Simulation summary

Within MACE-MPA-0 (machine-learned potential), TiTaCoAl3 (Amm2) is found to have an isotropic shear modulus μ (Hill approximation) of 64.06 GPa and an isotropic Young's modulus in the Voigt–Reuss–Hill (VRH) scheme of 167.9 GPa.

A sheet of copper indium telluride (CuInTe2) (P-4m2, No. 115) (layer count 3) was studied in HSE06, where its ionization potential (IP) equals 4.8 eV.

Within PBE, the (001) surface of PdTe2 (Pa-3) (16.9 Å film) is found to have a calculated bandgap energy of 0.0 eV. Experimentally, bulk PdTe2 (C6, P-3m1) has a band gap of 0 eV (a metal, no gap).

Within PBE, the (100) surface of CaFeCoAs2 (I-4m2) (7.8 Å film) (remark: doubtful) is found to have a vacuum work function of 4.2 eV.

Within LDA, cubic perovskite potassium copper trifluoride is found to have a DOS near EF (about ±0.4 eV) of 0.311 states/eV per atom.

the ScNbB2(100) surface (Pmn2_1, No. 31) (slab thickness = 7.9 Å) was studied in PBE, where its surface formation energy equals 2.5 J m⁻².

TaMo2SnSe6S2 (P-6m2, No. 187) was studied in LDA, where its calculated bandgap energy equals 0.0 eV.

Within PBEsol, CoCu (P-6m2) (remark: doubtful: it includes the strain energy of another functional's geometry) is found to have an enthalpy of formation of 0.2 eV per atom.

Within PBE, S substituting for N in rock-salt HfN (Fm-3m) (1 in 16) is found to have a cell parameter a of 4.581 Å, an average distance from the impurity site to the 6 nearest atoms of 2.461 Å and a change in average atomic volume of 3.112 %.

The (010) surface of HfO2 (Pca21) (15.2 Å film) was studied in HSE06@PBE, where its ionization potential (IP) equals 8.2 eV.

Within HSE06, In6P2As2BiSb (C2, No. 5) (remark: doubtful: it includes the strain energy of another functional's geometry) is found to have an enthalpy of mixing ΔH_mix from the Imm2 end members In3PAsSb and In3PAsBi of 4.689 meV/atom.

Pd (Im-3m) was studied in WC, where its DOS near EF (about ±0.4 eV) equals 1.294 states/eV per atom.

Within PBEsol, the (001) surface of AlW2 (Fmmm) (6.5 Å film) is found to have a DOS near EF (about ±0.2 eV) of 1.191 states/eV per atom.

Within PBEsol, HfZrO4 (I-4m2) is found to have a compression modulus of 187 GPa.

Within PBE+SOC, the B1 tin carbide(001) surface (slab thickness = 11.9 Å) (remark: doubtful) is found to have a DOS near EF (about ±0.2 eV) of 0.374 states/eV per atom.

Within PBE+D3(BJ), a sheet of Hf2ZrS2Se4 (Cm, No. 8) (layer count 2) is found to have a cleavage energy of 0.4 J m⁻².

ordered Al0.25In0.25Ga0.5Sb0.25As0.75 (Pm, No. 6) was studied in revPBE+D3(BJ), where its electron effective mass equals 0.04 m₀.

the CoNiCu(11-20) surface (P3m1, No. 156) (slab thickness = 3.8 Å) was studied in PBE, where its surface formation energy equals 2.0 J m⁻².

A neutral Cd-site vacancy in PbCdTe2 (R-3m, No. 166) (28 atoms per supercell, pure elements as reference) was studied in MACE-MPA-0 (machine-learned potential), where its ΔEf equals 1.3 eV.

Within PBEsol+D3, a neutral Ge vacancy in SnGeSe4 (I-4) (under +0.8% of biaxial strain in the (001) plane, 30-atom cell) is found to have a calculated widest gap in the density of states around EF of 0.754 eV and a calculated E_LUMO − E_HOMO of 0.754 eV.

A neutral Zn-site vacancy in a sheet of ZnGeCl6 (32 atoms per supercell, pure elements as reference) was studied in WC, where its ΔEf equals 5.3 eV.

Within PBEsol, a neutral O-site vacancy in SbFeO3 (R3c, No. 161) (30 atoms per supercell, pure elements as reference) is found to have a ΔEf of 3.4 eV.

Within EAM (force field), L12 AgAu3 is found to have an atomic volume of 17 Å³/atom.

Within PET-OMat-S (machine-learned potential), a neutral S-site vacancy (site 1 of 6) in MgZn2S3 (Cm, No. 8) (36 atoms per supercell, pure elements as reference) is found to have a ΔEf of 3.7 eV.

Within PBEsol, Sb substituting for Te (next to 1 Mg and 3 Zn) in MgZn3Te4 (Amm2) (under -0.75% of biaxial strain in the (001) plane, 25% Sb) is found to have a cell parameter a of 4.314 Å, a b of 8.652 Å, a unit-cell edge length c of 12.48 Å, an average distance from the impurity site to the 4 nearest atoms of 2.651 Å and a change in average atomic volume of 0.116 %.

A neutral N-site vacancy (next to 3 Al and 1 In) in In2AlN3 (P3m1, No. 156) (24 atoms per supercell, pure elements as reference) was studied in PBE (remark: doubtful: it includes the strain energy of another functional's geometry), where its ΔEf equals 3.2 eV.

The (100) surface of KMgSb (P4/nmm) (14.5 Å film) was studied in HSE06@PBE, where its ionization potential (IP) equals 4.0 eV.

Within rSCAN, the (0001) surface plane of indium (In) (P6_3/mmc, No. 194) (slab thickness = 5.4 Å) (remark: doubtful: it includes the strain energy of another functional's geometry) is found to have a surface formation energy of 0.3 J m⁻². As measured, In (I4/mmm) has a mean surface energy of 0.63 J/m² (generally measured just below melting point).

Within SevenNet-l3i5 (machine-learned potential), Au6SbAsS6 (R3, No. 146) is found to have an aggregate shear-wave velocity VS of 1.001 km/s and an elastic Debye temperature θD of 116.2 K.

A neutral W-on-Nb antisite in W2Nb2AsP3 (Fmm2) (24-atom cell) was studied in PBEsol, where its mean radial displacement of the defect's first coordination shell (positive outward) equals -0.026 Å and its largest displacement of a host atom equals 0.042 Å.

N substituting for O (next to 3 Mg and 1 Zn) in MgZn2O3 (P3m1, No. 156) (16.7% N substitution) was studied in r2SCAN, where its cell parameter a equals 3.222 Å, its unit-cell edge length c equals 8.030 Å, its average distance from the impurity site to the 4 nearest atoms equals 2.023 Å and its change in average atomic volume equals 1.567 %.

A sheet of ordered Sb2S1.5Se1.5 (P2/m, No. 10) (number of layers: 1) was studied in r2SCAN+D3(BJ), where its cleavage energy equals 0.3 J m⁻².